DFT results

AgAuGa2Se4 in I-4, +2.25% uniaxial strain along [100], other dimensions held by rSCAN (remark: doubtful: the gap is so narrow that the bands may be crossed or inverted) -> calculated lowest direct bandgap 0.138 eV
C₄H₁₆B₅NO₁₁ in P1, no. 1, +0.75% isotropic strain within the (001) plane by HSE06+D3 -> calculated lowest direct bandgap 7.201 eV
Cd2Ge3O8 in C2/m by RS-DDH -> calculated lowest direct bandgap 4.220 eV
BaCu₂F₂S₂Sr in P4mm, no. 99 by DFT (r2SCAN) -> calculated lowest direct bandgap 2.044 eV